Calculated properties

| formula | symmetry | case | method | result |
|---|---|---|---|---|
| V2FeB2 | P4/mbm | dilute Sb solute | r²SCAN | E_sol(Sb) 3.19 eV; enthalpy of dissolution per Sb atom at saturation 3.19 eV; ΔV per Sb atom 9.0 Å^3 |
| NbGe | P2₁3 | dilute Sb dopant | r²SCAN | E_sol(Sb) 0.17 eV; enthalpy of dissolution per Sb atom at saturation 0.36 eV; ΔV per Sb atom 5.9 Å^3 |
| Zr₄BN₃ | Pm3̄m | dilute Sb dopant | GGA-PBEsol | E_sol(Sb) 4.25 eV; enthalpy of dissolution per Sb atom at saturation 5.65 eV; ΔV per Sb atom 23.6 Å^3 |
| hexagonal YSi₂ | - | dilute Sb dopant | r²SCAN | E_sol(Sb) 1.08 eV; enthalpy of dissolution per Sb atom at saturation 1.95 eV; ΔV per Sb atom 22.0 Å^3; excess of the dissolution enthalpy at saturation over its element-referenced value 0.87 eV |